Calculated properties

r2SCAN on r2SCAN+rVV10 geometries run on (111)-cut slab of cubic HfO2 (P-43m) with 5 cationic layers and vacuum on both sides, at -3% biaxial strain, bare, held to its symmetry (remark: not checked against measurements; keeps its phase only while its symmetry is held) finished: surface formation energy (mean of both faces, relative to the equally strained crystal) = 0.9 J/m^2, ΔE vs. unstrained bulk m-phase (P21/c) = 476.9 meV per cation, vacuum level step across the film (positive-polarization side minus negative-polarization side) = -0.58 eV
r2SCAN+rVV10 run on a free-standing (111) film of 5 cation layers cut from non-polar orthorhombic (Pbcn) ZrO2, indexed on a 5.0 × 5.6 × 5.2 Å cell, with 2 × (O replaced by 2 F) on each face per 48 Å² cell (remark: not checked against measurements; the Pbcn crystal isn't quite a minimum) finished: surface formation energy (mean of both faces, relative to the crystal and free HF and H2O at 0 K) = -0.2 J/m^2, relative energy (references: monoclinic P21/c bulk, free HF and free H2O, 0 K) = 94.8 meV per cation, ΔE per O → 2 F exchange vs. the bare slab (HF in, H2O out, negative if favorable) = -2.547 eV, abs(E_vac(top face) − E_vac(bottom face)) = 0.00 eV, ionization potential change ΔI compared with the bare slab (bulk valence band top to vacuum level, both faces averaged) = 1.45 eV
LDA on r2SCAN+rVV10 geometries run on a free-standing (111) film of 8 cation layers cut from monoclinic (P21/c) Hf0.5Zr0.5O2, Hf and Zr in alternate planes, with 4 × (O replaced by 2 F) on each face per 49 Å² cell (remark: not checked against measurements) finished: surface formation energy (mean of both faces, relative to the crystal and free HF and H2O at 0 K) = -0.8 J/m^2, relative energy (references: monoclinic P21/c bulk, free HF and free H2O, 0 K) = -160.1 meV per cation, ΔE per O → 2 F exchange vs. the bare slab (HF in, H2O out, negative if favorable) = -1.849 eV, abs(E_vac(top face) − E_vac(bottom face)) = 0.03 eV
r2SCAN+rVV10 run on free-standing θ-Al2O3(001) slab (C2/m) with 6 cation layers, orientation referred to a 11.8 Å × 2.9 Å × 5.6 Å cell, 2×1 periodic cell, after adsorption of 2 H2O per 34 Å² on each face (remark: this method missed its lab check) finished: surface formation energy (mean of both faces, relative to the crystal and free H2O at 0 K) = -0.2 J/m^2, binding energy per adsorbed H2O relative to the pristine film (negative for favorable binding) = -3.087 eV